DFT results

We ran r2SCAN+rVV10 on rescaled rev-vdW-DF2 geometries on the Al-terminated γ-TiAl(110) surface with one topmost-layer Al atom replaced by Pt (indexing convention: 4 atoms per unit cell) (remark: the same calculation in rev-vdW-DF2 missed its lab check on pure metals; the slab may have a lower magnetic state) and found that its substitution energy (Pt taken from solid Pt, Al returned to solid Al) is -1.09 eV and its segregation energy (from the like site 5.5 Å deep, negative if this site is favored) is 0.10 eV. When MoOI2(a) → MoOI(a) + I(a) on the Mo(110) surface with a preadsorbed oxygen density of 10.7 atoms/nm² (A = 1.12 nm²) is calculated with r2SCAN+rVV10//rev-vdW-DF2 (remark: this method puts whole depositions too far uphill; the layer rearranges into a higher form than its reference, and a lower one may exist; an adsorbed state may be short-lived; the layer has a lower arrangement that the search missed), the reaction energy (each species adsorbed separately) is -0.56 eV. We ran r²SCAN on a Ga atom (with a share of the trapped electrons; neighbours O at 1.88, 1.92 and 1.94 Å; nearest metal Ga at 2.41 Å; 3.23 Å from the defect) at interstitial H (charge -1; as a hydroxyl; nearest metals Ga at 2.3 Å, Ga at 2.4 Å, Ga at 2.4 Å, Ga at 2.9 Å and Ga at 3.0 Å) in amorphous gallium-zinc oxide (5:1 Ga:Zn) (remark: not checked against measurements; a learned potential made the glass; metals trap two of the electrons, and in HSE06 such forms are almost never as stable as charge +1; without the cell's charged background, about 0.2 eV higher per unit of positive charge; with the core hole its sign may differ) and found that its initial-state Ga 1s binding-energy shift (relative to its element's mean in the defect-free film) is -0.20 eV and its initial-state Ga 1s binding-energy shift (relative to the same atom without the defect) is -0.26 eV. We ran r2SCAN ΔSCF on r2SCAN+rVV10 geometries on an O atom (in CH2O2; bonded to H and C) of reacted HCOOH (inserted into a surface Si-Si bond) on (OH + H)/Si(100)-(2×1) (one pair per dimer, all OH on one side of the row) (adsorption density 0.85 nm⁻²) (remark: not checked against measurements; other products may be lower) and found that its core-level O 1s binding-energy shift (relative to O bonded to H and C in gaseous HCOOH) is -3.30 eV, its initial-state part of the O 1s shift (relative to O bonded to H and C in gaseous HCOOH) is -0.98 eV and its final-state (screening) part of the O 1s shift (relative to O bonded to H and C in gaseous HCOOH) is -2.32 eV. When the elementary step SiHCH3* + * → CH3* + SiH* on Ni(111) is calculated with rev-vdW-DF2 (remark: this method missed its lab check), the activation barrier from the adsorbed reactant is 1.03 eV. We ran HSE06-D3(BJ)//r2SCAN+rVV10 on the reaction [C4H11O3Si]* + Mo(CO)6 → [C4H11O3Si]Mo(CO)5* + CO at a full inhibitor layer of butyltrihydroxysilane (bound by Si(nBu)(OH)3 + NH2* → SiC4H11O3* + NH3; 3.4 per nm²), less one molecule per cell, on amorphous Si3N4 with 4.3 NH2 and 4.3 NH per nm² (1.16 nm² cell) (remark: not checked against measurements; its edge-sharing tetrahedra may be unusually reactive; one patch of a glass that a learned potential made; the reference layer relaxed to a lower form; the separated products may be too high; the slab has a lower form) and found that its reaction energy (from the separated reactants to the separated products) is 0.31 eV. We ran ωB97M-V//r2SCAN+rVV10 on the etch step *Hf + *OH + HCl(g) → *Hf-Cl + H2O(g) (HCl turning OH into H2O; once the site has reacted with 1 HCl) on bare a-HfO2 (cell area 1.19 nm²) (remark: not checked against measurements; one patch of a glass that a learned potential made) and found that its adsorption energy before reaction (negative if bound) is -0.49 eV, its reaction energy (from the separated reactants to the separated products) is 0.17 eV, its reaction energy (from the separated reactants to the adsorbed products, before desorption) is -0.09 eV and its desorption energy of the gaseous product is 0.26 eV. We ran r2SCAN with semicore states on an O atom (bonded to 2 Ga and 2 Zn at 1.84 to 2.44 Å) in amorphous phase of In-Ga-Zn-O with 1:2:1 cation stoichiometry (defect-free, melt-quenched sample 1) (remark: such values missed their lab check; a learned potential made the glass) and found that its quadrupole coupling C_Q of ¹⁷O is 3.97 MHz. When the gas-phase dissociative ionization e⁻ + SiCl(NHMe) → SiCl + NHMe⁺ (rearranged) + 2 e⁻ is calculated with CCSD(T)//ωB97X-D3(BJ) (remark: not checked against measurements), the thermochemical threshold energy at 0 K is 10.26 eV. When Te on O's site in α-Al2O3 (R-3c) (charge 0, atom: Al with 5 O at 1.76 to 2.25 Å and 1 Te at 2.36 Å, 2.4 Å from the defect) is calculated with r²SCAN, the Bader charge of Al (ground state) is 2.46 e and the change in the Bader charge of Al (from the perfect crystal) is -0.05 e. We ran RPBE ΔSCF on r2SCAN+rVV10 geometries on a Cl atom (in Cl3Mo; bonded to Mo, and to W of the surface) of the adsorbed product of the step MoCl4* → MoCl3* + Cl* (earlier: MoCl5 dissociates at its bond to Cl) on pristine W(110) (adsorption density 0.88 nm⁻²) (remark: not checked against measurements; the product may have lower forms) and found that its core-level Cl 2p3/2 binding-energy shift (relative to Cl bonded to H in gaseous HCl, after adding the adsorbate-free surface's work function) is -3.79 eV. We ran r²SCAN on an O atom (bonded to 2 In and 2 Zn; 2.65 Å from the defect) at an O vacancy holding two H (charge +2; as one H on metal and a hydroxyl; the missing O was bonded to 2 In, 1 Ga and 1 Zn; nearest metals Zn at 2.0 Å, Ga at 2.1 Å, In at 2.6 Å, In at 2.7 Å and Ga at 3.3 Å) in a-InGaZnO4 at a low density of 4.75 g/cm³ (remark: such values missed their lab check; a learned potential made the glass) and found that its quadrupole coupling C_Q of ¹⁷O is -2.81 MHz and its field-gradient asymmetry η is 0.55. We ran PBEsol + Landauer transport on the Σ3 (7 7 -11)/(-5 -5 13)[1-10] asymmetric tilt grain boundary in fcc Al (remark: the same calculation in r2SCAN missed its lab check) and found that its specific resistance is 0.257 fΩ m², its mean electron reflection probability (incident from the (7 7 -11) grain) is 27.1 %, its mean electron reflection probability (incident from the (-5 -5 13) grain) is 28.3 % and its Landauer conductance per area is 1.080 ×10¹⁵ S/m². When the band of the antisymmetric Hf-Cl stretch of Cl bonded to Hf (the higher in wavenumber of 2 such; one mode per cell) at the reacting site after the step Hf-O-H* + HfCl4 → Hf-O-HfCl3* + HCl (earlier: HfCl4 binds at O-H and loses Cl as HCl, then H2O replaces the grafted group's Cl with OH, releasing HCl (three times)) on α-cristobalite SiO2(101) surface with 4.9 single silanol groups per nm² (simulation cell of 1.6 nm²) is calculated with GGA-PBEsol (remark: not checked against measurements; the product may have lower forms; less sure, as it couples to atoms that were held), the infrared intensity (per cell, field normal to the surface) is 40 km/mol. When SiH3SiHSiH3/CoSi2(110) with mixed Co/Si termination is calculated with rev-vdW-DF2 (remark: this method missed its lab check; an adsorbate has partly split; some starts fell apart, so it may be short-lived), the formation energy (against SiH4(g) and H2(g)) is -2.22 eV. We ran r2SCAN+rVV10//rev-vdW-DF2 on W2N (No. 166) (remark: not checked against measurements) and found that its formation energy is -0.26 eV per atom. In the lab, W2N (Fm-3m) shows a formation enthalpy of -17.2 kcal/mol (298 K).